First-principles data

Formula; Case; Functional; Mean distance from Li to 2 N neighbours (for the defect's Li) [Å]; Net spin moment [μB]
hexagonal gallium(III) nitride; defect pair of gallium-site iron and the lithium interstitial, q = 0, point group Cs; r2SCAN meta-GGA; 1.880; 4